PBE0-D3(BJ)//ωB97X-D3(BJ) predicts that gaseous NiMe2 (name: dimethylnickel) (remark: a ground state's spin is unsure) has an electronic energy difference (singlet minus triplet) of 0.14 eV.
PBEsol ΔSCF on r2SCAN+rVV10 geometries gives a surface Zr atom (bonded to 6 O, and to N of the adsorbate; 1.5 Å below the adsorbate-free surface's top heavy atom; one of 2 alike) beside the adsorbed product of the step O-H* + Hf(NEtMe)4 → O-Hf(NEtMe)3* + HNEtMe on hydroxylated m-ZrO$_{2}$($\bar{1}$11) at a bridging OH coverage of 4.5 nm⁻² (adsorption density 0.75 nm⁻²) (remark: its lab check passed, but had no case like this; the product may have lower forms; less sure for a transition metal in a compound) a ΔE$_{B}$(Zr 3d5/2) relative to the substrate line of -0.04 eV.
r2SCAN-D4//ωB97X-D3(BJ) predicts that the dissociation of gaseous CH$_{2}$FCN into CH$_{2}$F and CN (parent molecule: fluoroacetonitrile) (remark: not checked against measurements) has a BDE at 0 K of 4.77 eV.
r2SCAN+rVV10 predicts that Cu(100)-supported Pd5 cluster (most stable three-dimensional or standing geometry) has a shortest intracluster Pd–Pd distance of 2.65 angstrom, a shortest interatomic distance to Cu in the surface of 2.46 angstrom, a Bader charge transfer from the cluster to the support (positive when the cluster loses electrons) of -0.86 e, a sum of the Hirshfeld spin moments of the cluster atoms of 0.0 μB and an E$_{adh}$, frozen free-cluster reference (positive = bound) of 10.69 eV.
r2SCAN+rVV10 gives the band of the antisymmetric Mo-O stretch of O bonded to three Mo (the lower in wavenumber of 2 such; 8 modes per cell) on Mo(110), with half a layer of O in threefold hollows (2×1) (1.1 nm² per periodic cell) a mean length of the bonds involved in the stretch of 2.048 angstrom and a Cartesian force constant of the bonded pair projected onto the bond axis of 8.6 eV/Å².
transition-state theory on optB88-vdW//r2SCAN+rVV10 predicts that the reaction O-H* + MoCl5 → O-MoCl4* + HCl at a full inhibitor layer of acetic acid (bound by AcOH + OH* → C2H3O2* + H2O; 0.7 per nm²) on methylated amorphous SiO2 (a model of SiOCH), with 2.8 Si-CH3 and 1.4 OH per nm² (1.45 nm² cell, gas at 10 Pa) (remark: not checked against measurements; one patch of a glass that a learned potential made; the slab may have a lower form; with estimated vibrations) has a common logarithm of the net per-site reaction rate in s⁻¹ at 250 °C, competition from other reactions ignored of -14.9, a common logarithm of the net per-site reaction rate in s⁻¹ at 400 °C, competition from other reactions ignored of -11.8 and a common logarithm of the net per-site reaction rate in s⁻¹ at 550 °C, competition from other reactions ignored of -9.8.
LDA on r2SCAN+rVV10 geometries predicts that a PbZr$_{0.5}$Ti$_{0.5}$O$_{3}$(001) thin-film capacitor (polar tetragonal P4mm phase) with O-terminated RuO$_{2}$(101) electrodes at zero bias (short circuit) (11 cation planes thick, ending in PbO, ordered alloy, rutile RuO2 strained to fit the film, single domain) (remark: the same calculation in r2SCAN+rVV10 missed its lab check; the electrode is strained by up to 5.5%; an interface reacted; includes any change in the interface's bonding) has an electron barrier with polarization pointing away from the electrode minus that with it pointing toward the electrode of 0.74 eV.
HISS predicts that the Be$_{\mathrm{Si}}$ defect in 4H-SiC (at the h site of Si, total magnetic moment 2 μ_B for q = 0 and 1 μ_B for q = -1) (remark: the spin is unsure; this method missed its lab check) has an acceptor ionization energy (0/−) of 0.56 eV and an E$_{c}$ − ε(0/−) of 3.12 eV. Experimentally, SiC (phase not stated) has a defect level above the valence band of 0.42 eV (for Be, acceptor, simplified-model analysis, Hall measurements) and a defect level above the valence band of 0.42 eV (8e+16 carriers per cm³, for Be, 100 to 400 K, acceptor, electrical measurements).
a mean-field microkinetic model on RPBE//rev-vdW-DF2 (worse than guessing on published processes) predicts that thermal ALD of Ru on Ru(0001) from [RuCl2(CO)3]2, then B2H6 (doses: 10 Pa for 2 s then 100 Pa for 10 s, with 5 s purges) (remark: this model missed its lab check; the model has no sink for the precursor's carbon, so any that stays limits growth; unlimited, CVD-like growth from an endless supply of gas) has a net per-cycle Ru growth at 100 °C of 36 atoms/nm², a net per-cycle Ru growth at 200 °C of 37 atoms/nm², a net per-cycle Ru growth at 300 °C of 40 atoms/nm² and a net per-cycle Ru growth at 400 °C of 42 atoms/nm².
HSE06 on r2SCAN geometries predicts that an O atom (neighbours Zn at 1.97 Å (which has 4 O), Zn at 1.99 Å (4 O), Zn at 2.00 Å (4 O), Zn at 2.17 Å (5 O); 2.41 Å from the defect) at interstitial H (charge 0; as H on metal; nearest metals Zn at 1.8 Å, Zn at 1.8 Å, Zn at 2.4 Å, Zn at 3.0 Å and Zn at 3.1 Å) in amorphous oxide of In and Zn in the atomic ratio 1:3 (remark: a learned potential made the glass; the structure isn't a minimum in HSE06; this form is never the stable one in HSE06) has an isotropic component of the ¹⁷O hyperfine tensor of -25.9 MHz, a ¹⁷O HFC tensor principal value of least magnitude of 6.5 MHz, a principal ¹⁷O HFCC (middle in magnitude) of 6.9 MHz and a largest-magnitude principal component of the oxygen-17 hyperfine interaction of -91.1 MHz.
PBE0-D3(BJ)//ωB97X-D3(BJ) gives gaseous [AlF3]2 (name: aluminium trifluoride dimer) a vertical IP of 14.04 eV and an adiabatic ionization potential of 13.42 eV.
DFT-r2SCAN predicts that a hydroxyl's H at interstitial H (charge -1; with two electrons trapped on metals) in a-InGaZnO (In:Ga:Zn = 4:1:1) (remark: such values missed their lab check, which had only other elements; a learned potential made the glass; some sites may ionize in a larger cell; some sites aren't minima in HSE06; some sites include a lasting rearrangement of the glass; most sites are probably less stable than at charge +1) has an unsigned quadrupolar coupling C_Q of the ²H nucleus, average of 16 sites of 0.239 MHz, a smallest ²H NMR quadrupolar coupling magnitude C_Q in a set of 16 sites of 0.151 MHz, an unsigned quadrupolar coupling C_Q of the ²H nucleus, greatest value among 16 sites of 0.295 MHz, a standard deviation (1σ) of the magnitude of the ²H quadrupolar coupling constant C_Q over 16 sites of 0.045 MHz, a size of the quadrupole coupling C_Q of ²H (mean over the 3 sites where its O is bonded to 2 In) of 0.226 MHz and an arithmetic mean of the ²H C_Q magnitudes at the 3 sites where the O carrying the H is bound to 2 In and 1 Zn of 0.202 MHz.
r2SCAN + T-matrix and Boltzmann transport gives the Mo$_{\mathrm{Ge}}$ defect in diamond-cubic Ge [Fd$\bar{3}$m, #227] (charge q = 0, 2S = 2) (remark: this method missed its lab check; leaves out scattering by the defect's spin or reorientation) a concentration of defects at which the phonon thermal conductivity at 300 K falls by 10% of 1.5e+19 per cm³ and a concentration of defects at which the phonon thermal conductivity at 300 K falls by 50% of 3.2e+20 per cm³.
ωB97M-V//ωB97X-D3(BJ) predicts that the SiF$_{2}$⁺ + NCO dissociation channel of isolated SiF$_{2}$(NCO)⁺ (remark: not checked against measurements) has a dissociation energy (T = 0 K) of 5.42 eV.
DFT-HSE06 predicts that a Zr atom (bonded to 7 O at 2.02 to 2.43 Å; 0.4 Å into the amorphous ZrO2 from the interface) in a stack of all-amorphous ZrO$_{2}$-on-Al$_{2}$O$_{3}$ stack (remark: one small model of the interface) has a ground-state intrinsic atomic orbital charge q$_{IAO}$ of Zr of 1.65 e.
CCSD(T)//PBE0-D3(BJ) gives the gas-phase reaction Si(OMe)4 → SiH(OMe)3 + HCHO (remark: not checked against measurements) a one-step enthalpic barrier at 298 K of 327.9 kJ mol⁻¹.
G₀W₀@r2SCAN + r2SCAN relaxation energies gives the O$_{\mathrm{i}}$ defect in zinc-blende CdS [F$\bar{4}$3m, #216] (remark: a lower state may be missing; not converged with the cell's size; not checked against measurements) an ε(+/0) − E$_{v}$ of 0.79 eV.
r2SCAN-D4//PBE0-D3(BJ) gives the gas-phase reaction CuCp + H2O → Cu(OH) + CpH (remark: not checked against measurements) a ΔH(298 K) of reaction of 59.2 kJ mol⁻¹.
DFT-r2SCAN predicts that interstitial O in cubic Y2O3 [Ia-3] (charge +2, atom: O with 2 O at 1.47 to 1.48 Å and 3 Y at 2.32 to 2.85 Å, part of the defect) has a ground-state Bader charge of O of -0.25 e.
HSE06 on r2SCAN+rVV10 geometries predicts that zinc blende AlN doped with 50% Sc on the cation sites (zero stress, one Al$_{24}$Sc$_{24}$N$_{48}$ special quasirandom structure (SQS)) (remark: not checked against measurements) has an energy relative to the wurtzite phase of 152.8 meV per formula unit.
DD-PBE0 on HSE06 geometries predicts that the V$_{\mathrm{Zn}}$–V$_{\mathrm{Zn}}$ complex in InGaZnO$_{4}$ [P2/m, #10] (Ga/Zn order: rows, net charge: -1, spin: 1/2, symmetry: ~C1) has a total gallium spin population of 0.00 electrons, a total indium spin population of 0.00 electrons, a total oxygen spin population of 1.00 electrons and a total zinc spin population of 0.00 electrons.
DFT-r2SCAN predicts that GaN [P6$_{3}$mc, #186] (wurtzite-type, sheared along [0001] on (11$\bar{2}$0) with the remaining stresses relaxed to zero) (remark: not checked against measurements; approximate; only a few wavevectors were tested) has an elastic-instability-limited theoretical strength (true stress) of 27.2 GPa and an engineering shear strain at the onset of instability of 31.7 %.
B3LYP-D4/C-PCM predicts that the first TS in the Si-Ge bond-breaking reaction of OH⁻(aq) with the SiGe model cluster Si(GeH$_{3}$)(OH)$_{2}$-GeH$_{3}$ (3 further explicit waters, etchant at 1 mol/L, associative path; at this point: Si-O forms) has a length of the Si–Ge bond to the leaving group of 2.394 angstrom, a magnitude of the imaginary wavenumber of 154 cm^-1, a forming Si–O bond distance of 2.457 angstrom and a bond angle between the attacking and departing groups of 78 deg.
DFT-r2SCAN gives an In atom (with a share of the trapped electrons; neighbours O at 2.08, 2.13 and 2.26 Å; nearest metal Ga at 2.59 Å; 3.59 Å from the defect) at interstitial H (charge -1; as a hydroxyl; nearest metals In at 2.6 Å, In at 2.7 Å, Ga at 2.9 Å, Ga at 3.0 Å and Ga at 3.2 Å) in amorphous oxide of In and Ga in the atomic ratio 1:2 (remark: not checked against measurements; a learned potential made the glass; metals trap two of the electrons, and in HSE06 such forms are almost never as stable as charge +1; includes a lasting rearrangement of the glass; without the cell's charged background, about 0.2 eV higher per unit of positive charge; with the core hole its sign may differ) an In 1s BE shift (initial state only) vs. mean In BE of the defect-free film of -0.20 eV and an initial-state In 1s core-level shift (CLS) from the same atom's binding energy in the pristine structure of 0.39 eV.